{"formula": "clean monoclinic HfO2(001) surface", "case": "C atom (in C5H7O2; bonded to O and 2 C; one of 2 alike) of reacted acetylacetone (enol) (split into C5H7O2 (on Hf) and H (on O)), surface coverage 0.95 nm⁻²", "xc": "PBEsol ΔSCF on r2SCAN+rVV10 geometries", "remark": "not checked against measurements; the surface is metastable, as it has a lower form; other products may be lower; less sure, as electrons probably drifted into a level that the hole pulls down", "C 1s binding energy shift referenced to the C bonded to O and 2 C in gas-phase Hacac, C-O bond length 1.25 Å, C-C bond lengths 1.43 to 1.50 Å [eV]": 0.19}
{"formula": "germanium", "case": "point defect W_Ge, at the measured lattice, charge -1, spin 1/2, about D2d symmetry, nucleus: Ge with 4 Ge at 2.44 to 2.46 Å, 4.01 Å from the atom with the most spin, mean of 8 alike", "xc": "r2SCAN on HSE06 geometries", "remark": "the isotropic part lacks core polarization", "isotropic component of the germanium-73 hyperfine tensor [MHz]": -0.29, "⁷³Ge anisotropic hf coupling A_aniso (A∥ = A_iso + 2A_aniso) [MHz]": -0.28}
{"formula": "SiH2(NHtBu)2 adsorbed on bare MgO(100)", "case": "not dissociated, surface concentration 0.71E14 cm-2", "xc": "r2SCAN+rVV10", "net Bader charge of the adsorbate [e]": -0.09, "ΔE_vac on adsorption [eV]": -0.09}
{"formula": "the reaction PF* → F* + P* on Ni/Si-terminated NiSi(010) (axes b < a < c)", "xc": "RPBE//rev-vdW-DF2", "remark": "not checked against measurements", "reaction energy at infinite separation of the adsorbed species [eV]": -1.26}
{"formula": "a single Al adatom at a B step (with a triangular microfacet), with Co in every second site of its edge, of Al(111)", "xc": "transition-state theory on r2SCAN+rVV10 with PBEsol's prefactor", "remark": "this method missed its lab check on barriers; the adatom is metastable, as it's lower once it enters or rearranges the surface; the slab's magnetism may be an artefact; the clean slab's structure differs between functionals; the added element's arrangement is assumed; the prefactor is assumed, and may be tenfold off", "Γ_hop per path on the terrace at 25 °C [s⁻¹]": 9.9e+09, "Γ_hop per path on the terrace at 100 °C [s⁻¹]": 3.5e+10, "Γ_hop per path on the terrace at 250 °C [s⁻¹]": 1.5e+11}
{"formula": "aluminum nitride", "case": "Sc_Al-v_Al complex, spin-polarized, total moment 2 μB at charge state +1 and 3 μB at charge state 0, not the lowest-energy structure but a metastable one at charge state 0", "xc": "HISS", "remark": "the spin is unsure; may be a broken-symmetry spin state; the pair isn't bound at some charges; such values missed their lab check", "photoluminescence linewidth at 0 K for recombination of a valence-band hole with the defect in charge state 0 [eV]": 0.52}
{"formula": "beta-gallium(III) oxide", "case": "Sn_Ga-v_O complex, mean bond lengths 1.84 Å to the 4 O neighbours of the Ga site and 1.91 Å to the 3 Ga neighbours of the O site, net magnetization 1 μB at charge +2 and 0 μB at charge +1, metastable configuration of charge +2", "xc": "DFT (r2SCAN)", "remark": "one charge is never the lowest (negative U); the pair isn't bound at some charges; such values missed their lab check", "structural relaxation energy of the q = +2 state from the atomic positions of the q = +1 state [eV]": 0.76, "Huang–Rhys factor S for relaxation in charge state +2 from the geometry of charge state +1": 25, "effective vibrational energy ħΩ of the charge +2 state along the +2/+1 configuration coordinate [meV]": 22, "structural relaxation energy of the q = +1 state from the atomic positions of the q = +2 state [eV]": 0.91, "Huang–Rhys factor S for relaxation in charge state +1 from the geometry of charge state +2": 28, "effective vibrational energy ħΩ of the charge +1 state along the +2/+1 configuration coordinate [meV]": 25}
{"formula": "(101) face of α-cristobalite (SiO2) bearing 4.9 single silanols (≡Si–OH) per square nanometre", "case": "reaction Al-O-H* + Sn(NMe2)4 → Al-O-Sn(NMe2)3* + HNMe2 (next cycle's ligand exchange; following O-H* + AlMe3 → O-AlMe2* + CH4 and then O-AlMe2* + H2O → O-AlMe(OH)* + CH4 and then O-AlMe(OH)* + H2O → O-Al(OH)2* + CH4; the grafted Al is bonded to one O and one OH of the surface), lateral cell size 1.63 nm²", "xc": "HSE06-D3(BJ)//r2SCAN+rVV10 with a ωB97M-V cluster correction", "remark": "not checked against measurements; includes a rearrangement of the surface; the starting surface has a lower form", "energy change on reactant adsorption (adsorbed minus separated) [eV]": -1.66}
{"formula": "antiferrodistortive STO", "case": "point defect Cd_Ti, charge -1, spin 1/2, about C1 symmetry, nucleus: O with 1 Ti at 1.81 Å, 1 Cd at 2.14 Å and 4 Sr at 2.58 to 3.04 Å, 5.01 Å from the atom with the most spin", "xc": "hybrid DFT (HSE06)", "remark": "this charge is never the stable one; some of the distortion may be the host's own", "principal component of A(¹⁷O) with the smallest absolute value [MHz]": -1.91, "principal component of A(¹⁷O) with the second-largest magnitude [MHz]": -1.99, "¹⁷O A-tensor eigenvalue of largest magnitude [MHz]": -8.35, "core-polarisation term of the isotropic ¹⁷O HFCC [MHz]": 1.73}
{"formula": "surface reaction CH3CH2I(ad) → CH3CHI(ad) + H(ad) on ethylbenzene-modified Ru(0001) (1.3 molecules nm⁻²)", "case": "1.59 nm² cell, PhEt: ethylbenzene", "xc": "RPBE//rev-vdW-DF2", "remark": "not checked against measurements; an adsorbed state may be short-lived", "reaction energy at infinite separation of the adsorbed species [eV]": 1.58}
{"formula": "clean monoclinic ZrO2(-111) surface", "case": "surface Zr atom (bonded to 6 O, and to F of the adsorbate; 1.2 Å below the adsorbate-free surface's top heavy atom) beside intact adsorbed CF4, surface coverage 0.75 nm⁻²", "xc": "r2SCAN+rVV10", "smallest bond length d(Zr–O) [Å]": 2.02, "largest bond length d(Zr–O) [Å]": 2.24, "zirconium–fluorine bond distance to the adsorbate [Å]": 2.67}
{"formula": "interstitial H near the amorphous SiO2/β-Ga2O3(-201) interface", "case": "5.2 Å into the β-Ga2O3 from interface 2, bonded to 1 O at charge +1, bonded to 2 Ga at charge -1", "xc": "hybrid DFT (HSE06)", "remark": "one site in one model; one charge is only metastable; the H stays a proton, with its electrons on the stack's own atoms; this method missed its lab check", "vertical level above valence band of β-Ga2O3 (charge 0 to +1) [eV]": 3.22, "reorganisation energy released in charge state +1 after vertical charge transition from 0 [eV]": 1.39, "ΔQ (+1/0) [amu^½ Å]": 3.5}